First-principles data

Formula & Space group & Case & Theory & Remark & Result \\
\hline
TiAuZnSi & Pmmm & - & DFT (PBEsol) & - & mean density of states in a window of roughly ±0.2 eV centred on EF 0.394 states/eV per atom; avg. Fermi velocity vF 5.119 10⁵ m/s; arithmetic mean of the Voigt and Reuss shear moduli 60.29 GPa; Young's modulus E in the Hill approximation 158.8 GPa; Voigt-Reuss-Hill Poisson ratio ν_VRH 0.317; longitudinal sound speed in the polycrystalline material 4.884 km/s \\
InLa2Ge & Fm-3m & - & DFT (LDA) & - & mean density of states in a window of roughly ±0.2 eV centred on EF 0.850 states/eV per atom; avg. Fermi velocity vF 4.181 10⁵ m/s \\
Hf4Mg2CN & P-3m1 & - & optB86b-vdW & - & mean density of states in a window of roughly ±0.2 eV centred on EF 0.584 states/eV per atom \\
AgCuZnGeTe4 & I-4 & +1.5% biaxial strain in the (001) plane, other dimensions held & r2SCAN-L & - & mean density of states in a window of roughly ±0.2 eV centred on EF 0.102 states/eV per atom \\
Ti2ZrSSe5 & Cm & - & rVV10 & - & mean density of states in a window of roughly ±0.2 eV centred on EF 0.224 states/eV per atom \\
L10 GaTi & P4/mmm & - & WC & - & mean density of states in a window of roughly ±0.2 eV centred on EF 0.727 states/eV per atom; avg. Fermi velocity vF 4.108 10⁵ m/s \\
Mo3S4Se2 & P3m1 & at the lattice parameters of Zr3S4Se2 & r2SCAN+rVV10 & doubtful: two programs disagree under rVV10 & mean density of states in a window of roughly ±0.2 eV centred on EF 0.620 states/eV per atom; spin polarization around the Fermi energy 99.99 %; largest local spin magnetic moment μ_spin 1.796 Bohr magnetons \\
Mo5Ru2Nb & I4/mmm & - & MS-PBEl & - & mean density of states in a window of roughly ±0.2 eV centred on EF 1.190 states/eV per atom \\